Calculated properties

Task: estimate the RPBE result for one adsorbed Zr atom on an Au(111) substrate (remark: the same calculation in r2SCAN+rVV10 missed its lab check on metal adatoms; the adatom is metastable, as it's lower once it enters or rearranges the surface).
Answer: Ead, free-atom reference (negative for exothermic adsorption) -4.215 eV

Q: What does RPBE give for one adsorbed Ag atom on an Rh(111) substrate (remark: the same calculation in r2SCAN+rVV10 missed its lab check on metal adatoms)?
A: The Ead, free-atom reference (negative for exothermic adsorption) is -1.967 eV.

Q: What does DFT-PBEsol give for a single Au atom adsorbed on the Cu(100) surface at a biaxial tensile strain of 3% (remark: the same calculation in r2SCAN+rVV10 missed its lab check on metal adatoms)?
A: The Ead, free-atom reference (negative for exothermic adsorption) is -3.717 eV.

Task: estimate the DFT-PBEsol result for a single titanium adatom on the fluorine-terminated (111) surface of silicon (one fluorine atom per top-layer atom) (remark: the same calculation in r2SCAN+rVV10 missed its lab check on metal adatoms; the adatom is metastable, as it's lower once it enters or rearranges the surface; an idealized termination).
Answer: Ead, free-atom reference (negative for exothermic adsorption) -3.556 eV

Q: What does DFT-PBEsol give for V/InP(110) (single adatom, bare surface) (remark: the same calculation in r2SCAN+rVV10 missed its lab check on metal adatoms; the adatom is metastable, as it's lower once it enters or rearranges the surface; it lies within the top layers, so is no ordinary adatom; functionals disagree on its spin)?
A: The Ead, free-atom reference (negative for exothermic adsorption) is -3.768 eV.

Task: estimate the r²SCAN+rVV10 result for a single Ni atom adsorbed on the Ir(111) surface at a biaxial tensile strain of 3% (remark: this method missed its lab check on metal adatoms; the program warned about an electronic state).
Answer: Ead, free-atom reference (negative for exothermic adsorption) -4.311 eV

Task: estimate the HSE06+D3(BJ)//r²SCAN+rVV10 result for a single Ge adatom on monolayer 1T-SnS2 (remark: not checked against measurements).
Answer: Ead, free-atom reference (negative for exothermic adsorption) -2.286 eV

Q: What does rev-vdW-DF2 give for Co/TaC(100) (single adatom, bare surface) (remark: the same calculation in r2SCAN+rVV10 missed its lab check on metal adatoms; functionals disagree on its spin)?
A: The Ead, free-atom reference (negative for exothermic adsorption) is -3.536 eV.

Q: What does RPBE give for an isolated Co adatom on Ta(110) whose top layer contains Cu at a fraction of 1/4 (remark: the same calculation in r2SCAN+rVV10 missed its lab check on metal adatoms; the adatom is metastable, as it's lower once it enters or rearranges the surface; functionals disagree on its spin; the added element's arrangement is assumed)?
A: The Ead, free-atom reference (negative for exothermic adsorption) is -4.088 eV.

Q: What does DFT-PBEsol give for a single Mo atom adsorbed on Al(111) at a biaxial strain of −3% (remark: the same calculation in r2SCAN+rVV10 missed its lab check on metal adatoms; the adatom is metastable, as it's lower once it enters or rearranges the surface; functionals disagree on its spin)?
A: The Ead, free-atom reference (negative for exothermic adsorption) is -3.954 eV.

Task: estimate the RPBE result for one adsorbed Ni atom on an Mo(100) substrate (remark: the same calculation in r2SCAN+rVV10 missed its lab check on metal adatoms).
Answer: Ead, free-atom reference (negative for exothermic adsorption) -4.363 eV